DFT results

Compound; Theory; Remark; Bond dissociation energy at 0 K [eV]
SiF₂Cl + Cl channel of gas-phase SiF₂Cl₂ dissociation; B2GP-PLYP-D3(BJ)//ωB97X-D3(BJ); not checked against measurements; 4.84